Simulation summary

According to optB86b-vdW, Ag2TaNbO6 (space group R3, No. 146) ((0001)-plane biaxial strain: +4.5%, cell clamped out of plane) has a theoretical smallest direct gap of 2.081 eV.

According to DFT (PBEsol), CSi7 (space group R3m, No. 160) has a density of 2.468 g/cm³, a mean distance to the nearest neighbour of 2.180 Å, a lattice constant a of 3.656 Å, a lattice constant c of 36.38 Å and a mean distance from the C site to its 4 nearest neighbours of 2.112 Å.

According to PET-OMat-S (machine-learned potential), K2LiTe3 (space group Cmcm, No. 63) has a volume of 37 Å³/atom.

At the DFT (PBE) level, LiZn3 (space group P63/mmc, No. 194) shows a volume of 14 Å³/atom.